First-principles data

O9SnSr3Ti2 [#123] (+4.5% biaxial strain parallel to (001)) was studied in DFT (PBE), where its a-axis length equals 4.186 Å, its cell parameter along the c axis equals 11.70 Å, its density equals 5.033 g/cm3, its mean nearest-neighbour distance equals 2.171 Å, its shortest bond length from Sn to its first coordination sphere equals 2.042 Å and its first-shell Sn bond distance (max.) equals 2.093 Å.

Within DFT (PBEsol), Mn6N2PtRu [#123] (+1.5% biaxial strain parallel to (001)) (remark: doubtful) is found to have an a-axis length of 3.839 Å, a cell parameter along the c axis of 7.599 Å, a density of 9.692 g/cm3, a mean nearest-neighbour distance of 2.060 Å, a shortest bond length from Mn to its first coordination sphere of 1.892 Å and a first-shell Mn bond distance (max.) of 1.925 Å.